Computed values

Crystal  System  Functional  Remark  Result
slab model of the tetragonal ZrO2 (112) surface (P42/nmc, free-standing, 8 cation layers)  hkl in the 3.6 × 3.6 × 5.2 Å cell setting, 1 HF/37 Å² adsorbed on each face  LDA on r²SCAN+rVV10 geometries  not checked against measurements; it may have no barrier to the lower form; only metastable  surface energy σ (mean of both faces, relative to the crystal and free HF at 0 K) 0.58 J m-2; excess energy over the bulk monoclinic (P21/c) polymorph and free HF molecules at 0 K 223.6 meV per cation; ΔE per adsorbed HF with respect to the clean film (negative when adsorption is favored) -2.798 eV
M-phase (P21/c) Hf0.5Zr0.5O2 (111) film with 5 layers of metal ions and vacuum on both sides  interleaved Hf and Zr planes, each face modified by 2 replacement(s) of one O with 2 F per 49 Å² cell  PBEsol on r²SCAN+rVV10 geometries  not checked against measurements  surface energy σ (mean of both faces, relative to the crystal and free HF and H2O at 0 K) 0.06 J m-2; formation energy relative to bulk monoclinic P21/c and gas-phase HF and H2O at 0 K 17.9 meV per cation; reaction energy relative to the bare film per O replaced by 2 F, consuming HF and releasing H2O (negative if favorable) -1.958 eV; abs(E_vac(top face) − E_vac(bottom face)) 0.05 eV